Ge4Si3C in Cm by PBEsol -> density of states within about 0.2 eV of the Fermi energy 0.136 states/eV per atom
β-Sn in I41/amd, (001) surface, 11.1 Å film by r2SCAN+rVV10 (remark: doubtful) -> density of states within about 0.2 eV of the Fermi energy 0.423 states/eV per atom
Pt, (111)-cut slab, around 9 Å in thickness by PBE -> density of states within about 0.2 eV of the Fermi energy 1.927 states/eV per atom
HfTi3, (0001) film, about 9 Å thick, with Zr for the outermost Hf by r2SCAN -> density of states within about 0.2 eV of the Fermi energy 1.458 states/eV per atom
Ni2In3 in P-3m1, (0001) surface, 5.3 Å film by WC -> density of states within about 0.2 eV of the Fermi energy 0.621 states/eV per atom
1T-PtSe2 in P-3m1, sheet, 4 layers by PBE+D3(BJ) (remark: doubtful) -> density of states within about 0.2 eV of the Fermi energy 0.177 states/eV per atom
AuCu(100) surface in Pmmn, 5.6 Å thick by PBEsol -> density of states within about 0.2 eV of the Fermi energy 0.280 states/eV per atom
AgAl6(100) surface in C2/m, 13.0 Å thick by PBEsol -> density of states within about 0.2 eV of the Fermi energy 0.432 states/eV per atom
TaPtAl2 in Pmc21 by PBEsol -> density of states within about 0.2 eV of the Fermi energy 0.503 states/eV per atom
CoNi2 in P-3m1, (0001) surface, 18.0 Å film by r2SCAN -> density of states within about 0.2 eV of the Fermi energy 0.976 states/eV per atom, spin polarization around the Fermi energy -71.21 %, maximum site-projected spin moment 1.910 Bohr magnetons
AuBe in P213 by PBEsol+D3(BJ) -> density of states within about 0.2 eV of the Fermi energy 0.228 states/eV per atom
B2 RuTi(110) surface, 8.7 Å thick by PBE+SOC -> density of states within about 0.2 eV of the Fermi energy 0.736 states/eV per atom